{"formula": "silver antimony ditelluride", "sg": "I41/amd, tetragonal", "case": "Ge_{Sb}, 1 in 8", "xc": "GGA-PBEsol", "substitution energy [eV]": 0.04}